First-principles data

When orthorhombic ordered Hf0.25Zr0.75O2 [Pmm2] (+1.6% biaxial strain in the (100) plane) is calculated with r²SCAN, the mean electron mass is 0.90 electron masses.
We ran GGA-PBEsol on orthorhombic FePd2Pt [Pmmm] (-0.8% uniaxial strain along [010]) and found that its volume is 14.1 Å³ per atom.